According to SevenNet-0 (machine-learned potential), MgMnNi2N in No. 123 has a bulk modulus of 139 GPa.
At the PBEsol level, the MoIr8 (100) surface in No. 139 (4.1 Å film) shows a density of states within about 0.2 eV of the Fermi level of 1.122 states/eV per atom.
According to HSE06, Ba2Sb2AsP3 in No. 1 has a density of states within about 0.4 eV of the Fermi level of 0.035 states/eV per atom.
At the r2SCAN+SOC level, the (010) surface of YWN3 in C2/m (3.6 Å film) shows an ionization energy of 5.26 eV.
According to optB88-vdW, the neutral Vac_Al defect (next to 4 P) in Al4NP3 in No. 38 (32-atom cell, from the pure elements) (remark: doubtful: it includes the strain energy of another functional's geometry) has a defect formation energy of 3.79 eV.
At the r2SCAN level, the (001) surface of NbGe in P213 (7.6 Å film) shows a density of states within about 0.2 eV of the Fermi level of 0.566 states/eV per atom.
According to BEEF-vdW, the Nb2CrRuN2 (110) surface in No. 99 (8.5 Å film) has a work function of 3.98 eV.
At the LDA level, the HgZn2S3 (100) surface in No. 44 (5.8 Å film) shows a calculated smallest direct gap of 1.684 eV.
According to r2SCAN, a sheet of SnS2 has a lattice constant a of 3.670 Å, a mean distance to the nearest neighbour of 2.574 Å, a height between the outermost atoms of 2.925 Å and a mean distance from S to its 3 nearest neighbours of 2.574 Å.
According to r2SCAN, Ca4FeNi2C5 in C2/m (remark: not the ground state) has a density of states within about 0.4 eV of the Fermi level of 0.270 states/eV per atom, a spin polarisation near the Fermi level of -22.03 % and a largest spin moment on one atom of 2.623 μB.
As measured, undoped CuInS2 (chalcopyrite, I-42d) has a band gap of 1.5 eV (298 K). According to WC, the Ir_In defect in chalcopyrite CuInS2 in No. 122 (1 in 10) has a calculated widest gap near the Fermi level of 0.212 eV and a calculated gap between filled and empty levels of 0.000 eV.
According to PBEsol, Y substituting for Sr in SrAuP in P213 (1 in 8) has a calculated widest gap near the Fermi level of 0.455 eV and a calculated gap between filled and empty levels of 0.000 eV.
At the PBEsol level, the (001) surface of Ni6Cu5Al in Immm (16.0 Å film) shows a calculated band gap of 0.00 eV.
According to PBEsol, BaNi3Zn2 in No. 191 has a bulk modulus of 100 GPa.
According to r2SCAN+D3(BJ), a neutral As vacancy in YZnAsO in R-3m (32-atom cell) (remark: doubtful: the moment doesn't fit the electron count, so bands are partly filled on this k-mesh) has a net spin moment of the cell of 0.556 μB and a largest spin moment on one atom of 0.051 μB.
At the r2SCAN+D3(BJ) level, the Cd_Ag defect in NaAgC2N2 in No. 166 (1 in 4) (remark: doubtful) shows a net spin moment of the cell of 0.474 μB and a largest spin moment on one atom of 0.012 μB.
According to rVV10, the neutral Se_Te defect in HfTiSe2Te2 in No. 164 (54-atom cell) has a density of states within about 0.4 eV of the Fermi level of 0.512 states/eV per atom.
At the HISS level, SrMg2As2 in P-3m1 shows a calculated smallest direct gap of 2.734 eV.
At the r2SCAN+D3(BJ) level, the K2YO6I (110) surface in No. 225 (11.6 Å film) shows a calculated band gap of 2.30 eV.
According to PET-MAD-S 1.6 (machine-learned potential), MgTiZn in No. 129 has an elastic constant C44 of 56.71 GPa, a Poisson's ratio (Hill average) of 0.262, a longitudinal speed of sound in a polycrystal of 5.131 km/s, a transverse speed of sound in a polycrystal of 2.912 km/s and an elastic Debye temperature of 370.1 K.
At the r2SCAN+rVV10 level, the (110) surface of CsBH4 in F-43m (12.8 Å film) shows a calculated band gap of 5.65 eV.
At the HSE06 level, Ti6N2O in P-31m (remark: doubtful: it includes the strain energy of another functional's geometry) shows an energy of formation of -1.58 eV/atom.
According to r2SCAN, the Si_S defect in GeS2 in No. 122 (1 in 20) has a substitution energy of 2.60 eV.
According to HISS, a sheet of Hf3TiSe8 has an ionization energy of 6.33 eV.
At the HSE06 level, the Mn2Ga5 (100) surface in No. 127 (13.0 Å film) shows a calculated band gap of 0.00 eV.
According to optB88-vdW, Al substituting for Nb in NbIr in P4/mmm (6.25% Al) has a density of states within about 0.4 eV of the Fermi level of 0.802 states/eV per atom.
According to r2SCAN+D3(BJ)-ATM, Zr6NO in P-31c has a density of states within about 0.4 eV of the Fermi level of 0.620 states/eV per atom.
At the PBEsol level, the (11-20) surface of InGa4P5 in R3m (5.9 Å film) shows an ionization energy of 5.36 eV.
At the r2SCAN level, the neutral Vac_Se defect (site 3 of 8) in Ta2Sn3S2Se8 in No. 156 (45-atom cell) (remark: doubtful: the cells may differ in a second way, such as a distortion that only some of them made, so their differences needn't come from the stated change) shows a density of states within about 0.4 eV of the Fermi level of 0.216 states/eV per atom.
At the r2SCAN level, the Ca2LaN2 (11-20) surface in No. 166 (5.5 Å film) shows a density of states within about 0.2 eV of the Fermi level of 0.310 states/eV per atom.
At the HSE06 level, the CaAuAl2 (001) surface in No. 63 (3.5 Å film) shows a calculated band gap of 0.00 eV.
At the HISS level, the LaSeO3F (001) surface in No. 11 (20.1 Å film) shows a calculated band gap of 5.74 eV.